First-principles data

Calculations on ordered AuTe0.5S0.5 (space group Cm, No. 8) (at 600 K) with r2SCAN+rVV10 yield a median speed (heat carriers along the best direction) of 1.3 km/s and a median lifetime (heat carriers along the best direction) of 8.6 ps. With r2SCAN+U, we obtain for MnZr(BO3)2 (space group R-3, No. 148) (at 300 K) a lattice thermal conductivity of 6.5 W/(m K), an isotopically pure lattice thermal conductivity of 6.7 W/(m K), a lattice thermal conductivity in 100 nm grains of 4.7 W/(m K), a lattice thermal diffusivity of 2.6 mm²/s, an isochoric heat capacity of 2.56 MJ/(m³ K) and a heat capacity weighted anharmonic linewidth percent of frequency of 1.7.